MoSi2(10-11) surface reaction SiH2Br2* → SiHBr2* + H* (hexagonal crystal structure, Si-terminated slab); harmonic transition-state theory on optB88-vdW//rev-vdW-DF2 (remark: the same calculation in rev-vdW-DF2 missed its lab check on barriers; the saddle is mainly another motion than the bond's breaking; further bonds break past the saddle); lg(k_fwd/s⁻¹) at 200 °C: 9.5; lg(k_fwd/s⁻¹) at 300 °C: 9.9; lg(k_fwd/s⁻¹) at 400 °C: 10.2; log10 of the reactive uptake coefficient per gas-surface collision at T = 300 °C: -1.7
reaction NH3* + Br* → NH2* + HBr* on Si-terminated ZrSi2(021) (axes c < a < b); harmonic transition-state theory on RPBE//rev-vdW-DF2; log10 of the forward rate constant in site⁻¹ s⁻¹ at 200 °C and unit coverages: -0.9; log10 of the forward rate constant in site⁻¹ s⁻¹ at 300 °C and unit coverages: 1.5; log10 of the forward rate constant in site⁻¹ s⁻¹ at 400 °C and unit coverages: 3.2; 300 °C reverse rate constant per site at unit coverages, log10(k/s⁻¹): 8.7
H loss from HCN* to give CN* and H* on the N-terminated (10-11) facet of epsilon-TaN; harmonic transition-state theory on r²SCAN+rVV10//rev-vdW-DF2 (remark: the same calculation in rev-vdW-DF2 missed its lab check on barriers); lg(k_fwd/s⁻¹) at 200 °C: 2.5; lg(k_fwd/s⁻¹) at 300 °C: 4.4; lg(k_fwd/s⁻¹) at 400 °C: 5.8; 300 °C reverse rate constant per site at unit coverages, log10(k/s⁻¹): 3.9; log10 of the reactive uptake coefficient per gas-surface collision at T = 300 °C: 0.0
reaction Ni(CH3N(CH3)CHCH(CH3)O)(dmap)* → Ni(dmap)* + CH3N(CH3)CHCH(CH3)O* on Ni/Si-terminated NiSi(111), dmap: 1-dimethylamino-2-propoxide; harmonic transition-state theory on RPBE//rev-vdW-DF2 (remark: the saddle has no imaginary mode on a rigid slab; the barrier may be too low, as DFT didn't follow the whole path); lg(k_fwd/s⁻¹) at 200 °C: 11.6; lg(k_fwd/s⁻¹) at 300 °C: 11.9; lg(k_fwd/s⁻¹) at 400 °C: 12.0; 300 °C reverse rate constant per site at unit coverages, log10(k/s⁻¹): -1.1
the reaction TiHNF* → TiHN* + F* on N/Ti-terminated TiN(100); harmonic transition-state theory on rev-vdW-DF2 (remark: this method missed its lab check on barriers); lg(k_fwd/s⁻¹) at 200 °C: -7.3; lg(k_fwd/s⁻¹) at 300 °C: -3.8; lg(k_fwd/s⁻¹) at 400 °C: -1.3; 300 °C reverse rate constant per site at unit coverages, log10(k/s⁻¹): 6.3
dissociation of adsorbed CH3CH to adsorbed CH3C and H on Sc/Si-terminated ScSi(010) (unit cell with c < a < b); harmonic transition-state theory on r²SCAN+rVV10//rev-vdW-DF2 (remark: the same calculation in rev-vdW-DF2 missed its lab check on barriers); lg(k_fwd/s⁻¹) at 200 °C: 4.2; lg(k_fwd/s⁻¹) at 300 °C: 5.7; lg(k_fwd/s⁻¹) at 400 °C: 6.7; 300 °C reverse rate constant per site at unit coverages, log10(k/s⁻¹): 3.0
CHCH2CHC(ads) → CCH2CHC(ads) + H(ads) on the Ru(0001) surface; harmonic transition-state theory on r²SCAN+rVV10//rev-vdW-DF2 (remark: the same calculation in rev-vdW-DF2 missed its lab check on barriers); lg(k_fwd/s⁻¹) at 200 °C: 11.7; lg(k_fwd/s⁻¹) at 300 °C: 12.0; lg(k_fwd/s⁻¹) at 400 °C: 12.2; 300 °C reverse rate constant per site at unit coverages, log10(k/s⁻¹): 6.9
elementary step CH3NH2* + * → CH3* + NH2* on Si-terminated CoSi2(111); harmonic transition-state theory on RPBE//rev-vdW-DF2; lg(k_fwd/s⁻¹) at 200 °C: -4.0; lg(k_fwd/s⁻¹) at 300 °C: -0.8; lg(k_fwd/s⁻¹) at 400 °C: 1.5; 300 °C reverse rate constant per site at unit coverages, log10(k/s⁻¹): -5.6; log10 of the reactive uptake coefficient per gas-surface collision at T = 300 °C: -13.0
the reaction SiIN(CH3)2* → N(CH3)2* + SiI* on Si/Ti-terminated C54-TiSi2(131) (axes a < b < c); harmonic transition-state theory on rev-vdW-DF2 (remark: this method missed its lab check on barriers; a bond is so stretched that an adsorbate may be little more than its pieces; the barrier may be far too high, as the path may not begin at the reactant's lowest pose); lg(k_fwd/s⁻¹) at 200 °C: -4.3; lg(k_fwd/s⁻¹) at 300 °C: -1.0; lg(k_fwd/s⁻¹) at 400 °C: 1.3
reaction Rh(CH2CHCHCH2)(Cp)* + O* → Rh(CH2CHCCH2)(Cp)* + OH* on Rh(211); harmonic transition-state theory on rev-vdW-DF2 (remark: this method missed its lab check on barriers); log10 of the forward rate constant in site⁻¹ s⁻¹ at 200 °C and unit coverages: 0.8; log10 of the forward rate constant in site⁻¹ s⁻¹ at 300 °C and unit coverages: 2.8; log10 of the forward rate constant in site⁻¹ s⁻¹ at 400 °C and unit coverages: 4.2; 300 °C reverse rate constant per site at unit coverages, log10(k/s⁻¹): -4.5
migration of the cyclic ligand from Ni(cyclo[CCHCHCHCH])* onto the Al/Ni-terminated NiAl(110) surface, leaving a bare Ni adatom; harmonic transition-state theory on RPBE//rev-vdW-DF2 (remark: no saddle was found on the path); lg(k_fwd/s⁻¹) at 200 °C: 2.5; lg(k_fwd/s⁻¹) at 300 °C: 4.5; lg(k_fwd/s⁻¹) at 400 °C: 6.0; 300 °C reverse rate constant per site at unit coverages, log10(k/s⁻¹): 11.6
H atom transfer from adsorbed CH3CH(CH3)CH(CH3)CH3 to the Al-terminated RuAl(100) surface, leaving CH3CH(CH3)C(CH3)CH3*; harmonic transition-state theory on optB88-vdW//rev-vdW-DF2 (remark: the same calculation in rev-vdW-DF2 missed its lab check on barriers); lg(k_fwd/s⁻¹) at 200 °C: -6.1; lg(k_fwd/s⁻¹) at 300 °C: -3.0; lg(k_fwd/s⁻¹) at 400 °C: -0.9; 300 °C reverse rate constant per site at unit coverages, log10(k/s⁻¹): -0.6; log10 of the reactive uptake coefficient per gas-surface collision at T = 300 °C: -13.7
dissociation of adsorbed CHCHCHCHC into adsorbed CCHCHCHC and an adsorbed H atom on Al-terminated γ-TiAl(110); harmonic transition-state theory on rev-vdW-DF2 (remark: this method missed its lab check on barriers); lg(k_fwd/s⁻¹) at 200 °C: 10.6; lg(k_fwd/s⁻¹) at 300 °C: 11.0; lg(k_fwd/s⁻¹) at 400 °C: 11.3; 300 °C reverse rate constant per site at unit coverages, log10(k/s⁻¹): 5.6
reaction CNC(CH3)NCHO* + O* → CNC(CH3)NCO* + OH* on the Ir(111) surface; harmonic transition-state theory on optB88-vdW//rev-vdW-DF2 (remark: the same calculation in rev-vdW-DF2 missed its lab check on barriers); log10 of the forward rate constant in site⁻¹ s⁻¹ at 200 °C and unit coverages: -7.9; log10 of the forward rate constant in site⁻¹ s⁻¹ at 300 °C and unit coverages: -4.0; log10 of the forward rate constant in site⁻¹ s⁻¹ at 400 °C and unit coverages: -1.2; 300 °C reverse rate constant per site at unit coverages, log10(k/s⁻¹): -4.5
the reaction Al(CH2CHCH2)(N(CH3)2)* → Al(N(CH3)2)* + CH2CHCH2* on Al/Ir-terminated IrAl(110); harmonic transition-state theory on rev-vdW-DF2 (remark: this method missed its lab check on barriers); lg(k_fwd/s⁻¹) at 200 °C: 9.3; lg(k_fwd/s⁻¹) at 300 °C: 10.1; lg(k_fwd/s⁻¹) at 400 °C: 10.7; 300 °C reverse rate constant per site at unit coverages, log10(k/s⁻¹): 5.4
Br atom transfer from adsorbed MoBr4 to the Si-terminated Mo3Si(110) surface, leaving MoBr3*; harmonic transition-state theory on r²SCAN+rVV10//rev-vdW-DF2 (remark: the same calculation in rev-vdW-DF2 missed its lab check on barriers; it probably has a faster way to split); lg(k_fwd/s⁻¹) at 200 °C: 11.0; lg(k_fwd/s⁻¹) at 300 °C: 11.3; lg(k_fwd/s⁻¹) at 400 °C: 11.5; 300 °C reverse rate constant per site at unit coverages, log10(k/s⁻¹): 5.5; log10 of the reactive uptake coefficient per gas-surface collision at T = 300 °C: 0.0
CH2NH* → CH2* + NH* on Si-terminated PtSi(011) (b < a < c); harmonic transition-state theory on RPBE//rev-vdW-DF2; lg(k_fwd/s⁻¹) at 200 °C: -3.1; lg(k_fwd/s⁻¹) at 300 °C: -0.1; lg(k_fwd/s⁻¹) at 400 °C: 2.1; log10 of the reactive uptake coefficient per gas-surface collision at T = 300 °C: -5.0
dissociation of adsorbed cyclo[C(CHCH2)CHCHCHCH] into cyclo[C(CHCH)CHCHCHCH]* and H* on Co(0001); harmonic transition-state theory on r²SCAN+rVV10//rev-vdW-DF2 (remark: the same calculation in rev-vdW-DF2 missed its lab check on barriers); lg(k_fwd/s⁻¹) at 200 °C: 8.2; lg(k_fwd/s⁻¹) at 300 °C: 9.0; lg(k_fwd/s⁻¹) at 400 °C: 9.7; 300 °C reverse rate constant per site at unit coverages, log10(k/s⁻¹): 7.2
loss of one H atom from adsorbed CH4 to the Al/Rh-terminated RhAl(110) surface, leaving CH3* and H*; harmonic transition-state theory on optB88-vdW//rev-vdW-DF2 (remark: the same calculation in rev-vdW-DF2 missed its lab check on barriers); lg(k_fwd/s⁻¹) at 200 °C: 2.2; lg(k_fwd/s⁻¹) at 300 °C: 3.6; lg(k_fwd/s⁻¹) at 400 °C: 4.7; 300 °C reverse rate constant per site at unit coverages, log10(k/s⁻¹): 8.2; log10 of the reactive uptake coefficient per gas-surface collision at T = 300 °C: -7.5
the reaction Hf(NH3)Br4* → Hf(NH3)Br3* + Br* on Hf/N-terminated HfN(100); harmonic transition-state theory on RPBE//rev-vdW-DF2 (remark: the program warned about an electronic state); lg(k_fwd/s⁻¹) at 200 °C: 5.1; lg(k_fwd/s⁻¹) at 300 °C: 6.4; lg(k_fwd/s⁻¹) at 400 °C: 7.4; 300 °C reverse rate constant per site at unit coverages, log10(k/s⁻¹): 8.4
elementary step Mo(NH)F3* + H* → Mo(NH)F2* + HF* on β-Mo2N(001) with mixed Mo/N termination; harmonic transition-state theory on r²SCAN+rVV10//rev-vdW-DF2 (remark: the same calculation in rev-vdW-DF2 missed its lab check on barriers); log10 of the forward rate constant in site⁻¹ s⁻¹ at 200 °C and unit coverages: -11.8; log10 of the forward rate constant in site⁻¹ s⁻¹ at 300 °C and unit coverages: -7.3; log10 of the forward rate constant in site⁻¹ s⁻¹ at 400 °C and unit coverages: -4.1; 300 °C reverse rate constant per site at unit coverages, log10(k/s⁻¹): 9.6
elementary step Al(CH3)3I* + * → Al(CH3)2I* + CH3* on Al-terminated Al3Ta(110); harmonic transition-state theory on RPBE//rev-vdW-DF2 (remark: only an estimate, as no saddle converged); lg(k_fwd/s⁻¹) at 200 °C: 8.0; lg(k_fwd/s⁻¹) at 300 °C: 8.9; lg(k_fwd/s⁻¹) at 400 °C: 9.5; 300 °C reverse rate constant per site at unit coverages, log10(k/s⁻¹): 5.8
H atom transfer from adsorbed CHCHC to the Al-terminated Al3Ti(110) surface, leaving CCHC*; harmonic transition-state theory on r²SCAN+rVV10//rev-vdW-DF2 (remark: the same calculation in rev-vdW-DF2 missed its lab check on barriers); lg(k_fwd/s⁻¹) at 200 °C: 2.1; lg(k_fwd/s⁻¹) at 300 °C: 4.1; lg(k_fwd/s⁻¹) at 400 °C: 5.4; 300 °C reverse rate constant per site at unit coverages, log10(k/s⁻¹): 5.9
CNH(ads) → CN(ads) + H(ads) on the Mo(110) surface; harmonic transition-state theory on optB88-vdW//rev-vdW-DF2 (remark: the same calculation in rev-vdW-DF2 missed its lab check on barriers); lg(k_fwd/s⁻¹) at 200 °C: 4.5; lg(k_fwd/s⁻¹) at 300 °C: 6.1; lg(k_fwd/s⁻¹) at 400 °C: 7.2; 300 °C reverse rate constant per site at unit coverages, log10(k/s⁻¹): -1.4
CH2C(ads) → CH2(ads) + C(ads) on Pt(111); harmonic transition-state theory on rev-vdW-DF2 (remark: this method missed its lab check on barriers); lg(k_fwd/s⁻¹) at 200 °C: -7.8; lg(k_fwd/s⁻¹) at 300 °C: -4.2; lg(k_fwd/s⁻¹) at 400 °C: -1.6; 300 °C reverse rate constant per site at unit coverages, log10(k/s⁻¹): 1.0
CH3CH(C)NCHC(ads) → CH3C(C)NCHC(ads) + H(ads) on the Ni(111) surface; harmonic transition-state theory on RPBE//rev-vdW-DF2; lg(k_fwd/s⁻¹) at 200 °C: 7.1; lg(k_fwd/s⁻¹) at 300 °C: 8.2; lg(k_fwd/s⁻¹) at 400 °C: 8.9; 300 °C reverse rate constant per site at unit coverages, log10(k/s⁻¹): 2.4
reaction AlH2(Cp)* → AlH2* + (Cp)* on Al/Co-terminated CoAl(110); harmonic transition-state theory on optB88-vdW//rev-vdW-DF2 (remark: the same calculation in rev-vdW-DF2 missed its lab check on barriers; the program warned about an electronic state); lg(k_fwd/s⁻¹) at 200 °C: 6.9; lg(k_fwd/s⁻¹) at 300 °C: 8.0; lg(k_fwd/s⁻¹) at 400 °C: 8.9; 300 °C reverse rate constant per site at unit coverages, log10(k/s⁻¹): 9.3; log10 of the reactive uptake coefficient per gas-surface collision at T = 300 °C: 0.0
CFC(O)CCO(a) → CFCO(a) + CCO(a) on the copper (111) surface; harmonic transition-state theory on RPBE//rev-vdW-DF2; lg(k_fwd/s⁻¹) at 200 °C: 7.0; lg(k_fwd/s⁻¹) at 300 °C: 8.1; lg(k_fwd/s⁻¹) at 400 °C: 8.9; 300 °C reverse rate constant per site at unit coverages, log10(k/s⁻¹): 8.3
reaction CH3* + O* → CH2* + OH* on the W(110) surface; harmonic transition-state theory on RPBE//rev-vdW-DF2; log10 of the forward rate constant in site⁻¹ s⁻¹ at 200 °C and unit coverages: -1.3; log10 of the forward rate constant in site⁻¹ s⁻¹ at 300 °C and unit coverages: 1.2; log10 of the forward rate constant in site⁻¹ s⁻¹ at 400 °C and unit coverages: 3.0; 300 °C reverse rate constant per site at unit coverages, log10(k/s⁻¹): 8.8
CCHCHCHC* → CHCHCHC* + C* step on the Al-terminated (001) facet of θ-CuAl2; harmonic transition-state theory on RPBE//rev-vdW-DF2; lg(k_fwd/s⁻¹) at 200 °C: -1.6; lg(k_fwd/s⁻¹) at 300 °C: 0.9; lg(k_fwd/s⁻¹) at 400 °C: 2.7; 300 °C reverse rate constant per site at unit coverages, log10(k/s⁻¹): 7.8